Calculated properties

r2SCAN+rVV10 gives a single Zn adatom on monolayer WSe₂ (remark: this method missed its lab check on metal adatoms) an adsorption energy from the free atom (negative if bound) of -0.182 eV.
RPBE predicts that an individual In atom on the (110) surface of Nb (remark: the same calculation in r2SCAN+rVV10 missed its lab check on metal adatoms) has an adsorption energy from the free atom (negative if bound) of -2.313 eV.
RPBE gives an isolated Ti adatom on Cu(110) under 1.5% biaxial compressive strain (remark: the same calculation in r2SCAN+rVV10 missed its lab check on metal adatoms) an adsorption energy from the free atom (negative if bound) of -3.566 eV.
r2SCAN+rVV10 gives a single Fe adatom on Rh(100) (remark: this method missed its lab check on metal adatoms; the program warned about an electronic state) an adsorption energy from the free atom (negative if bound) of -4.922 eV.
r2SCAN+rVV10 gives a single Ge adatom on Ni(111) (remark: not checked against measurements) an adsorption energy from the free atom (negative if bound) of -4.837 eV.
DFT-PBEsol predicts that an adsorbed Pt monomer on Ti(0001) stretched biaxially by 1.5% (remark: the same calculation in r2SCAN+rVV10 missed its lab check on metal adatoms) has an adsorption energy from the free atom (negative if bound) of -7.900 eV.
RPBE gives a single Hf adatom on Ta(100) (remark: the same calculation in r2SCAN+rVV10 missed its lab check on metal adatoms) an adsorption energy from the free atom (negative if bound) of -5.146 eV.
rev-vdW-DF2 gives a lone zinc adatom on otherwise adsorbate-free β-Mo₂N(001) (remark: the same calculation in r2SCAN+rVV10 missed its lab check on metal adatoms) an adsorption energy from the free atom (negative if bound) of -1.400 eV.
HSE06+D3(BJ)//r2SCAN+rVV10 predicts that a single Ga adatom on monolayer 1T-ZrS2 (remark: the same calculation in r2SCAN+rVV10 missed its lab check on metal adatoms; D3's coefficients switch near this geometry; the program warned about an electronic state; may depend on the cell and k-mesh) has an adsorption energy from the free atom (negative if bound) of -2.466 eV.
DFT-PBEsol gives a single Y adatom on Al(111) (remark: the same calculation in r2SCAN+rVV10 missed its lab check on metal adatoms) an adsorption energy from the free atom (negative if bound) of -4.040 eV.
r2SCAN+rVV10 predicts that a single Ir adatom on Pt(111) under 3% of biaxial compression (remark: this method missed its lab check on metal adatoms; the program warned about an electronic state) has an adsorption energy from the free atom (negative if bound) of -4.655 eV.
DFT-PBEsol predicts that one Co atom adsorbed on two Pt monolayers grown pseudomorphically on Ru(0001) (remark: the same calculation in r2SCAN+rVV10 missed its lab check on metal adatoms; the adatom is metastable, as it's lower once it enters or rearranges the surface; the added element's arrangement is assumed) has an adsorption energy from the free atom (negative if bound) of -4.365 eV.
RPBE gives an isolated Ni adatom on Ir(111) under 1.5% biaxial compressive strain (remark: the same calculation in r2SCAN+rVV10 missed its lab check on metal adatoms) an adsorption energy from the free atom (negative if bound) of -3.492 eV.
DFT-PBEsol predicts that an isolated Ni adatom on a 1T-PtSe₂ monolayer (remark: the same calculation in r2SCAN+rVV10 missed its lab check on metal adatoms) has an adsorption energy from the free atom (negative if bound) of -3.568 eV.
RPBE gives a single zirconium adatom on a bare RuAl(110) surface (remark: the same calculation in r2SCAN+rVV10 missed its lab check on metal adatoms) an adsorption energy from the free atom (negative if bound) of -6.214 eV.
r2SCAN+rVV10 gives an individual Ta atom on the (0001) surface of Zn (remark: this method missed its lab check on metal adatoms) an adsorption energy from the free atom (negative if bound) of -3.907 eV.
RPBE gives an individual Bi atom on the (100) surface of Pd (remark: the same calculation in r2SCAN+rVV10 missed its lab check on metal adatoms; the slab's magnetism may be an artefact) an adsorption energy from the free atom (negative if bound) of -4.058 eV.
rev-vdW-DF2 predicts that a single Ti adatom on θ-TaN(0001), with a full layer of NH in the places of the next N (remark: the same calculation in r2SCAN+rVV10 missed its lab check on metal adatoms; it has partly or wholly broken a bond of the surface; an idealized termination) has an adsorption energy from the free atom (negative if bound) of -6.858 eV.
DFT-PBEsol predicts that one Sn adatom on Cl/Si(100)-(2×1) with Cl–Si–Si–Cl dimers (remark: the same calculation in r2SCAN+rVV10 missed its lab check on metal adatoms; the adatom is metastable, as it's lower once it enters or rearranges the surface) has an adsorption energy from the free atom (negative if bound) of -1.906 eV.
DFT-PBEsol gives a single Ga adatom on monolayer MoTe₂ (remark: the same calculation in r2SCAN+rVV10 missed its lab check on metal adatoms) an adsorption energy from the free atom (negative if bound) of -1.462 eV.
RPBE predicts that a single Co adatom on two layers of pseudomorphic W on Mo(110) (remark: the same calculation in r2SCAN+rVV10 missed its lab check on metal adatoms; functionals disagree on its spin; the added element's arrangement is assumed) has an adsorption energy from the free atom (negative if bound) of -4.180 eV.
rev-vdW-DF2 predicts that a single C adatom on monolayer WS₂ (remark: not checked against measurements) has an adsorption energy from the free atom (negative if bound) of -1.839 eV.
rev-vdW-DF2 gives one Pd atom adsorbed on the (111) face of TiN terminated by NH in place of every atom of the next N plane (remark: the same calculation in r2SCAN+rVV10 missed its lab check on metal adatoms; an idealized termination) an adsorption energy from the free atom (negative if bound) of -1.308 eV.
r2SCAN+rVV10 predicts that an individual Re atom on the (100) surface of Au (remark: this method missed its lab check on metal adatoms; the adatom is metastable, as it's lower once it enters or rearranges the surface) has an adsorption energy from the free atom (negative if bound) of -3.913 eV.